Na2NiSe2 (Cmc2_1, #36) / DFT (r2SCAN) / m*h,a: 2.1 mₑ / effective mass of holes in the c direction: 2.5 mₑ / effective hole mass parallel to b: 3.4 mₑ
CsRb2YBr6 (P2_1/c, #14) / r2SCAN+rVV10 / hole effective mass at 7° from the normal to the ab plane: 4.6 mₑ / hole mass 7° off the a-axis: 16 mₑ / effective hole mass parallel to b: 18 mₑ
Ca4TiSn3Si4O20 (P-1, #2) / DFT (r2SCAN) / hole effective mass at 6 degrees from the direction perpendicular to the bc plane: 2.2 mₑ / hole mass 7° off [011]: 8.3 mₑ / hole mass 5° off [01−1]: 26 mₑ
Mg2OsH4 (Cmcm, #63) / DFT (r2SCAN) / effective mass of holes in the c direction: 0.28 mₑ / effective hole mass parallel to b: 0.97 mₑ / m*h,a: 1.5 mₑ